Calculated properties

When TiGeAs (space group P4/nmm, no. 129) is calculated with DFT-r2SCAN, the occupation n_3d per Ti atom is 2.9, the Ti 3d-band center vs. E$_F$ (occupied states) is -1.77 eV, the occupation n_4s per Ge atom is 1.3, the Ge 4s-band center vs. E$_F$ (occupied states) is -8.88 eV, the occupation n_4p per Ge atom is 2.8 and the occupation n_4s per As atom is 1.7.
When La$_3$Ir$_2$PdSn$_3$ (space group P$\bar{6}$2m, no. 189) is calculated with DFT-r2SCAN, the occupation n_5d per La atom is 2.2, the La 5d-band center vs. E$_F$ (occupied states) is -2.54 eV, the occupation n_4f per La atom is 0.2, the La 4f-band center vs. E$_F$ (occupied states) is -1.69 eV, the occupation n_5d per Ir atom is 8.1 and the Ir 5d-band center vs. E$_F$ (occupied states) is -2.23 eV.
We ran DFT-r2SCAN on Sc$_2$PSe (space group R$\bar{3}$m, no. 166) and found that its occupation n_3d per Sc atom is 1.9, its Sc 3d-band center vs. E$_F$ (occupied states) is -3.32 eV, its occupation n_3p per P atom is 4.1, its P 3p-band center vs. E$_F$ (occupied states) is -3.59 eV, its occupation n_4p per Se atom is 4.8 and its Se 4p-band center vs. E$_F$ (occupied states) is -4.65 eV.
When La$_4$SbP$_3$ (space group Pmmm, no. 47) is calculated with r2SCAN+rVV10, the occupation n_5d per La atom is 1.9, the occupation n_4f per La atom is 0.2, the La 4f-band center vs. E$_F$ (occupied states) is -1.18 eV, the occupation n_5s per Sb atom is 1.5, the Sb 5s-band center vs. E$_F$ (occupied states) is -8.28 eV and the occupation n_5p per Sb atom is 3.8.